Computed values

crystal, symmetry, theory, crystal density [g/cm^3], energy relative to the most stable decomposition products [meV per atom]
cubic Ba2CoMoO6, No. 225, r2SCAN+U, 6.56, -36